Computed values

The etch step (*Si)2(*SiH)SiH + HCl(g) → (*Si)2SiHCl + *SiH2 (HCl breaking the Si-Si dimer bond; biaxially strained by +2%) on H-terminated Si(100)-(2×1) (one H per dimer atom) (in-plane cell area of 1.23 nm²) was studied in RPBE//r2SCAN+rVV10 (remark: not checked against measurements), where its reactant adsorption energy (negative if bound) equals 0.15 eV.